Simulation summary

Calculations on U2CaO6 (space group Immm) with r2SCAN+U yield a 6d orbital population per U atom (occupied states) of 1.5, a uranium 6d band centre (filled states only, valence band top at zero) of -4.52 eV, a 5f orbital population per U atom (occupied states) of 2.5, a uranium 5f band centre (filled states only, valence band top at zero) of -1.90 eV, a 2p orbital population per O atom (occupied states) of 4.7 and an oxygen 2p band centre (filled states only, valence band top at zero) of -3.27 eV.

With r2SCAN meta-GGA, we obtain for Al3PtSc3Si2 (space group P-62m) a real part ε1 of the complex permittivity for 633 nm light of 11 and an Im(ε) at 633 nm of 20.